First-principles data

Oxygen-site fluorine in beta-Ga2O3 (C2/m) (q = +1, 3-coordinate O site, point group Cs) was studied in PBEsol at r2SCAN's lattice, where its smallest bond length r(F–Ga) at the defect centre equals 1.939 Å.